Task: estimate the rVV10 result for BiSbTe5 (Cm) (ε_[010] = -1%, uniaxial).
Answer: softest optical mode frequency at q = 0 (negative if unstable) 33.72 1/cm